Simulation summary

Crystal; Space group; Functional; Remark; Energy of mixing from WMoGe2Si2 and TaMoGe2Si2 in the Amm2 structure [meV/atom]
TaWMo2Ge4Si4; Imm2; PW91; doubtful: it includes the strain energy of another functional's geometry; 4.415